DFT results

A Ga atom (bonded to 4 O; 3.88 Å from the defect) at an O vacancy (charge 0; the missing O was bonded to 3 Ga; nearest metals Ga at 1.6 Å, Ga at 1.7 Å, Ga at 2.4 Å, Zn at 3.0 Å and Zn at 3.4 Å) in gallium zinc oxide (amorphous, 1 Ga per 1 Zn) was studied in r²SCAN (remark: such values missed their lab check; a learned potential made the glass), where its C_Q (e²qQ/h) of ⁷¹Ga equals 22.4 MHz and its quadrupole asymmetry parameter η equals 0.58.
Within r²SCAN, the (Ca_Hf–V_O) defect complex in baddeleyite-type hafnium oxide (charge 0, on the O site with 3 Hf at 2.04 to 2.14 Å, atom: Hf with 6 O at 2.02 to 2.15 Å, 2.3 Å from the defect) is found to have a net Bader charge on Hf in the ground state of 2.60 e and a change in Hf Bader charge relative to the perfect crystal of -0.05 e.